Simulation summary

Crystal & Space group & Method & Volume [Å³ per atom] \\
\hline
Eu2Bi3 & Immm, No. 71 & DFT-HSE06 & 34.5 \\
CIN & R3m, No. 160 & HSE06+D3 & 28.2 \\
ordered SnS0.4Se0.6 & I4/mmm, No. 139 & BEEF-vdW & 27.6 \\
Sc3Ni2Ga & P4/mmm & DFT-r2SCAN & 16.6 \\